Hg in Al16Ga14In6N36
functional: HSE06 with charge correction, and PBE+U band edges corrected to HSE06
luminescence energy: 2.03 eV